crystal; case; functional; remark; result
amorphous InGaZnO4 of low density (4.75 g/cm³); O atom (bonded to 1 In, 1 Ga and 1 Zn at 1.78 to 2.06 Å), defect-free, quenched sample 1; r²SCAN with semicore states; "such values missed their lab check; a learned potential made the glass"; quadrupole coupling C_Q of ¹⁷O 4.60 MHz
amorphous oxide with a metal composition of In:Ga:Zn = 1:1:4; "O atom (bonded to 1 In, 1 Ga and 2 Zn; to 1 Ga and 3 Zn without the defect; 2.83 Å from the defect) at an O vacancy (charge 0; the missing O was bonded to 2 Ga and 1 Zn; nearest metals Ga at 1.4 Å, Ga at 1.6 Å, Zn at 1.7 Å, Ga at 3.1 Å and Ga at 3.5 Å)"; HSE06 on r²SCAN geometries; "such values missed their lab check; a learned potential made the glass"; quadrupole coupling C_Q of ¹⁷O 3.40 MHz
amorphous oxide with a metal composition of In:Ga:Zn = 1:3:6; O atom (bonded to 1 In, 1 Ga and 1 Zn at 1.80 to 2.06 Å), non-defective cell, melt-quench realization 3; LAK on r²SCAN geometries; "such values missed their lab check; a learned potential made the glass"; quadrupole coupling C_Q of ¹⁷O 3.90 MHz
amorphous oxide with a metal composition of In:Ga:Zn = 2:1:2; "O atom (bonded to 2 In, 1 Ga and 1 Zn; 2.57 Å from the defect) at interstitial H (charge -1; as H on metal; nearest metals Zn at 1.6 Å, Ga at 1.8 Å, In at 3.0 Å, Zn at 3.5 Å and In at 3.5 Å)"; HSE06 on r²SCAN geometries; "such values missed their lab check; a learned potential made the glass; usually not the lowest form at this charge; includes a lasting rearrangement of the glass"; quadrupole coupling C_Q of ¹⁷O 2.78 MHz
amorphous In-Ga-Zn oxide (In:Ga:Zn = 1:3:2); "O atom (of a hydroxyl; neighbours Ga at 2.01 Å (which has 5 O), Zn at 2.14 Å (4 O), In at 2.33 Å (6 O); H at 0.985 Å; 0.98 Å from the defect) at interstitial H (charge +1; as a hydroxyl; nearest metals Ga at 2.5 Å, Zn at 2.7 Å, In at 2.8 Å, Ga at 3.4 Å and Ga at 3.4 Å)"; HSE06 on r²SCAN geometries; "such values missed their lab check; a learned potential made the glass"; "quadrupole coupling C_Q of ¹⁷O -5.09 MHz; field-gradient asymmetry η 0.35"
amorphous Ga2O3; "O atom (bonded to 4 Ga; 2.47 Å from the defect) at interstitial H (charge -1; as H on metal; nearest metals Ga at 1.6 Å, Ga at 2.8 Å, Ga at 2.9 Å, Ga at 3.0 Å and Ga at 3.2 Å)"; LAK on r²SCAN geometries; "such values missed their lab check; a learned potential made the glass; usually not the lowest form at this charge"; quadrupole coupling C_Q of ¹⁷O 3.85 MHz
amorphous In-Ga-Zn oxide (In:Ga:Zn = 2:1:3); "O atom (bonded to 1 In and 3 Zn; 3.55 Å from the defect) at interstitial H (charge -1; as a hydroxyl; nearest metals Ga at 2.4 Å, Zn at 2.5 Å, Zn at 2.5 Å, In at 2.5 Å and Zn at 2.6 Å)"; LAK on r²SCAN geometries; "such values missed their lab check; a learned potential made the glass; it may ionize in a larger cell; metals trap two of the electrons, and in HSE06 such forms are almost never as stable as charge +1; includes a lasting rearrangement of the glass"; quadrupole coupling C_Q of ¹⁷O -2.42 MHz
amorphous In-Ga-Zn oxide (In:Ga:Zn = 2:2:1); O atom (bonded to 1 In, 2 Ga and 1 Zn at 1.86 to 2.57 Å), defect-free, quenched sample 8; r²SCAN with semicore states; "such values missed their lab check; a learned potential made the glass"; quadrupole coupling C_Q of ¹⁷O 3.97 MHz
amorphous oxide with a metal composition of In:Ga:Zn = 2:1:1; "O atom (bonded to 1 In, 1 Ga and 1 Zn; 3.30 Å from the defect) at an O vacancy (charge +2; the missing O was bonded to 1 In, 1 Ga and 2 Zn; nearest metals Zn at 1.9 Å, In at 2.4 Å, Zn at 2.8 Å, Ga at 2.8 Å and Ga at 3.6 Å)"; HSE06 on r²SCAN geometries; "such values missed their lab check; a learned potential made the glass; includes a lasting rearrangement of the glass"; quadrupole coupling C_Q of ¹⁷O 5.89 MHz
amorphous oxide with a metal composition of In:Ga:Zn = 10:1:1; O atom (bonded to 3 In and 1 Zn at 2.13 to 2.28 Å), non-defective cell, melt-quench realization 2; HSE06 on r²SCAN geometries; "such values missed their lab check; a learned potential made the glass"; quadrupole coupling C_Q of ¹⁷O 4.65 MHz
amorphous Ga-Zn oxide (Ga:Zn = 1:5); "O atom (bonded to 1 Ga and 3 Zn; 2.57 Å from the defect) at an O vacancy (charge 0; the missing O was bonded to 1 Ga and 2 Zn; nearest metals Ga at 1.6 Å, Zn at 1.7 Å, Zn at 2.4 Å, Zn at 2.8 Å and Zn at 2.8 Å)"; HSE06 on r²SCAN geometries; "such values missed their lab check; a learned potential made the glass"; quadrupole coupling C_Q of ¹⁷O 2.22 MHz
amorphous In-Zn oxide (In:Zn = 1:3); "O atom (bonded to 2 In and 2 Zn; 3.56 Å from the defect) at interstitial H (charge +1; as a hydroxyl; nearest metals Zn at 2.1 Å, Zn at 2.4 Å, In at 2.6 Å, In at 2.7 Å and Zn at 2.7 Å)"; r2SCAN; "such values missed their lab check; a learned potential made the glass; includes a lasting rearrangement of the glass"; "quadrupole coupling C_Q of ¹⁷O 3.07 MHz; field-gradient asymmetry η 0.33"
amorphous oxide with a metal composition of In:Ga:Zn = 5:1:3; "O atom (bonded to 3 In and 1 Zn; 3.32 Å from the defect) at an O vacancy (charge +2; the missing O was bonded to 3 In; nearest metals In at 2.1 Å, In at 2.4 Å, In at 2.5 Å, Ga at 3.1 Å and Zn at 3.5 Å)"; LAK on r²SCAN geometries; "such values missed their lab check; a learned potential made the glass; the sign means little, as η is near 1"; quadrupole coupling C_Q of ¹⁷O -1.13 MHz
amorphous Ga-Zn oxide (Ga:Zn = 5:1); O atom (bonded to 3 Ga at 1.84 to 1.92 Å), defect-free, quenched sample 2; LAK on r²SCAN geometries; "such values missed their lab check; a learned potential made the glass"; quadrupole coupling C_Q of ¹⁷O 4.88 MHz
a-InZnO (In:Zn = 1:2); "O atom (bonded to 3 In and 1 Zn; 2.56 Å from the defect) at interstitial H (charge -1; as H on metal; nearest metals Zn at 1.6 Å, In at 2.3 Å, In at 2.5 Å, Zn at 2.8 Å and In at 3.1 Å)"; LAK on r²SCAN geometries; "such values missed their lab check; a learned potential made the glass; the structure isn't a minimum in HSE06; usually not the lowest form at this charge; includes a lasting rearrangement of the glass"; quadrupole coupling C_Q of ¹⁷O 3.25 MHz
amorphous In2O3; O atom (bonded to 4 In at 2.11 to 2.36 Å), defect-free, quenched sample 3; r²SCAN with semicore states; "such values missed their lab check; a learned potential made the glass"; quadrupole coupling C_Q of ¹⁷O -2.04 MHz
a-InGaO (In:Ga = 3:1); "O atom (bonded to 4 In; 3.80 Å from the defect) at interstitial H (charge +1; as a hydroxyl; nearest metals In at 2.7 Å, In at 2.8 Å, In at 2.8 Å, Ga at 3.0 Å and In at 3.2 Å)"; r2SCAN; "such values missed their lab check; a learned potential made the glass; includes a lasting rearrangement of the glass"; "quadrupole coupling C_Q of ¹⁷O 2.27 MHz; field-gradient asymmetry η 0.27"
amorphous oxide with a metal composition of In:Ga:Zn = 5:1:6; "O atom (bonded to 1 In and 3 Zn; 3.97 Å from the defect) at an O vacancy holding two H (charge +2; as one H on metal and a hydroxyl; the missing O was bonded to 2 In and 1 Ga; nearest metals Ga at 1.7 Å, In at 2.1 Å, Zn at 3.2 Å, In at 3.3 Å and Zn at 3.4 Å)"; HSE06 on r²SCAN geometries; "such values missed their lab check; a learned potential made the glass"; quadrupole coupling C_Q of ¹⁷O -1.94 MHz
amorphous oxide with a metal composition of In:Ga:Zn = 3:1:2; "O atom (bonded to 2 In and 2 Zn; 2.63 Å from the defect) at an O vacancy (charge 0; the missing O was bonded to 2 In, 1 Ga and 1 Zn; nearest metals Ga at 1.5 Å, In at 1.9 Å, Zn at 2.0 Å, In at 2.6 Å and Ga at 3.0 Å)"; HSE06 on r²SCAN geometries; "such values missed their lab check; a learned potential made the glass"; quadrupole coupling C_Q of ¹⁷O 3.02 MHz
amorphous oxide with a metal composition of In:Ga:Zn = 4:1:1; O atom (bonded to 2 In and 1 Ga at 1.82 to 2.16 Å), non-defective cell, melt-quench realization 3; r2SCAN; "such values missed their lab check; a learned potential made the glass"; "quadrupole coupling C_Q of ¹⁷O 5.47 MHz; field-gradient asymmetry η 0.20"
amorphous oxide with a metal composition of In:Ga:Zn = 4:2:3; O atom (bonded to 2 In, 1 Ga and 1 Zn at 1.85 to 2.25 Å), non-defective cell, melt-quench realization 5; r²SCAN with semicore states; "such values missed their lab check; a learned potential made the glass"; quadrupole coupling C_Q of ¹⁷O -2.02 MHz
a-InGaO (In:Ga = 1:1); O atom (bonded to 2 In and 2 Ga at 1.82 to 2.45 Å), non-defective cell, melt-quench realization 1; r²SCAN with semicore states; "such values missed their lab check; a learned potential made the glass"; quadrupole coupling C_Q of ¹⁷O -2.86 MHz
a-InZnO (In:Zn = 2:1); "O atom (bonded to 3 In and 1 Zn; 3.84 Å from the defect) at interstitial H (charge -1; as H on metal; nearest metals In at 1.9 Å, In at 1.9 Å, In at 3.0 Å, In at 3.1 Å and In at 3.4 Å)"; HSE06 on r²SCAN geometries; "such values missed their lab check; a learned potential made the glass; the structure isn't a minimum in HSE06; usually not the lowest form at this charge"; quadrupole coupling C_Q of ¹⁷O -2.78 MHz
amorphous oxide with a metal composition of In:Ga:Zn = 1:1:2; O atom (bonded to 2 In and 1 Ga at 1.86 to 2.13 Å), non-defective cell, melt-quench realization 2; r2SCAN; "such values missed their lab check; a learned potential made the glass"; "quadrupole coupling C_Q of ¹⁷O 5.67 MHz; field-gradient asymmetry η 0.40"
amorphous In-Ga-Zn oxide (In:Ga:Zn = 1:4:1); "O atom (bonded to 2 In and 1 Ga; to 2 In and 2 Ga without the defect; 2.46 Å from the defect) at an O vacancy (charge +2; the missing O was bonded to 1 In and 2 Ga; nearest metals Ga at 1.7 Å, Ga at 2.1 Å, In at 2.8 Å, Zn at 3.0 Å and Ga at 3.4 Å)"; LAK on r²SCAN geometries; "such values missed their lab check; a learned potential made the glass"; quadrupole coupling C_Q of ¹⁷O 3.93 MHz
amorphous oxide with a metal composition of In:Ga:Zn = 1:2:1; "O atom (bonded to 1 Ga and 3 Zn; 3.53 Å from the defect) at an O vacancy (charge +2; the missing O was bonded to 1 In, 2 Ga and 1 Zn; nearest metals Ga at 2.4 Å, Zn at 2.5 Å, In at 2.5 Å, Ga at 2.8 Å and Ga at 3.6 Å)"; r2SCAN; "such values missed their lab check; a learned potential made the glass"; "quadrupole coupling C_Q of ¹⁷O -3.06 MHz; field-gradient asymmetry η 0.12"
amorphous oxide with a metal composition of In:Ga:Zn = 3:1:1; "O atom (bonded to 3 In and 1 Zn; 3.00 Å from the defect) at interstitial H (charge -1; as H on metal; nearest metals Zn at 1.7 Å, In at 1.9 Å, Zn at 2.5 Å, Ga at 3.0 Å and In at 3.1 Å)"; LAK on r²SCAN geometries; "such values missed their lab check; a learned potential made the glass; usually not the lowest form at this charge"; quadrupole coupling C_Q of ¹⁷O -1.70 MHz